Calculated properties

[rev-vdW-DF2] TaPtS2Te2 [P2/m, monoclinic]: mean distance from the Ta site to its 4 nearest neighbours = 2.467 Å
[DFT-PBEsol] ZrW2TaSi4 [C2/m, monoclinic]: mean distance from the Ta site to its 4 nearest neighbours = 2.614 Å